Calculated properties

According to r2SCAN+SOC, Ga substituting for Si in Ni6BSi2 in P31m (1 in 6) has a substitution energy of 0.74 eV.
At the HSE06 level, As_Ga in hexagonal InGaO3 in P63/mmc, No. 194 (1 in 6) shows a substitution energy of 3.93 eV.
At the HSE06 level, V substituting for Al in Al2O3 in Pbcn (1 in 16) shows a substitution energy of 1.06 eV.
According to LDA, Si_B (next to 3 As and 1 P) in trigonal In3B3P5As in P3m1, No. 156 (1 in 9) (remark: doubtful: it includes the strain energy of another functional's geometry) has a substitution energy of -0.38 eV.
At the r2SCAN level, Nb_Ti in tetragonal Ti2In5 in P4/mbm, No. 127 (1 in 8) shows a substitution energy of 0.23 eV.
At the MS-PBEl level, Fe_Bi in cubic Ba2SnBiO6 in Fm-3m, No. 225 (1 in 4) (remark: doubtful: it includes the strain energy of another functional's geometry) shows a substitution energy of -0.32 eV.
At the r2SCAN level, W substituting for Sb in Y4SbAsSe2 in P2/m (1 in 4) shows a substitution energy of 6.30 eV.
At the HSE06 level, Ta_Zr in hexagonal zirconium monotelluride in P-6m2, No. 187 (1 in 18) shows a substitution energy of 2.45 eV.
At the LDA level, As_S (site 2 of 3) in monoclinic NbW3S3Se5 in Pm, No. 6 (1 in 6) (remark: doubtful: it includes the strain energy of another functional's geometry) shows a substitution energy of 2.10 eV.
According to rVV10, Sn substituting for P (site 3 of 3) in In7NP6 in Cm (1 in 12) (remark: doubtful: it includes the strain energy of another functional's geometry) has a substitution energy of 1.50 eV.
According to HSE06, P_C (next to 3 Hf and 3 Ti) in rhombohedral HfWTi2C4 in R-3m, No. 166 (1 in 16) (remark: doubtful: it includes the strain energy of another functional's geometry) has a substitution energy of 1.07 eV.
According to HSE06, Sb substituting for Sn (site 2 of 3) in Ba2Rh3IrSn4 in P-4m2 (1 in 16) has a substitution energy of -0.37 eV.
At the LDA level, Nb_Hf in monoclinic ScHfTe4 in P2/m, No. 10 (1 in 4) (remark: doubtful: it includes the strain energy of another functional's geometry) shows a substitution energy of 1.12 eV.
According to HSE06, Al_B (3-fold site) in monoclinic lanthanum metaborate in C2/c, No. 15 (1 in 12) has a substitution energy of -0.76 eV.
According to MACE-MPA-0 (machine-learned potential), P_Se (site 3 of 7) in trigonal Zr2Pt2SSe7 in P3m1, No. 156 (1 in 21) (remark: doubtful: it includes the strain energy of another functional's geometry) has a substitution energy of 1.88 eV.
According to SevenNet-l3i5 (machine-learned potential), Pt substituting for Co (4-fold site) in Hf2Co12Si7 in P-6 (1 in 24) has a substitution energy of -0.25 eV.
According to PET-OMAD-S (machine-learned potential), Cd_In (site 1 of 2) in rhombohedral In3Te4 in R-3m, No. 166 (1 in 12) (remark: doubtful: it includes the strain energy of another functional's geometry) has a substitution energy of 0.13 eV.
According to HSE06, Si substituting for Ge in hexagonal MnCoGe in P63/mmc (1 in 12) (remark: doubtful: it includes the strain energy of another functional's geometry) has a substitution energy of -0.36 eV.
According to r2SCAN+SOC, In_Sn (site 1 of 3) in orthorhombic AuSn4Sb3 in Pmn21, No. 31 (1 in 16) (remark: doubtful: it includes the strain energy of another functional's geometry) has a substitution energy of -0.22 eV.
According to PET-OMat-S (machine-learned potential), Cs_Ba in orthorhombic BaAg2In2 in Cmme, No. 67 (1 in 6) (remark: doubtful: it relaxed to a cell whose proportions differ from the given one's by over 8%) has a substitution energy of 1.50 eV.
According to MACE-MPA-0+D3(BJ) (machine-learned potential), Ca_Na (site 4 of 4) in monoclinic Na4MgGe2Se6 in C2, No. 5 (1 in 8) has a substitution energy of -1.78 eV.
At the PBEsol level, Li substituting for Mg in Sr2MgIr4Ge3 in P-4m2 (1 in 4) shows a substitution energy of 0.28 eV.
According to BEEF-vdW, Bi_Ta in orthorhombic TaPd2 in Immm, No. 71 (1 in 9) has a substitution energy of 1.62 eV.
At the SevenNet-l3i5 (machine-learned potential) level, P_Ge (site 4 of 7) in orthorhombic SnGe5 in Pmm2, No. 25 (1 in 20) shows a substitution energy of 0.17 eV.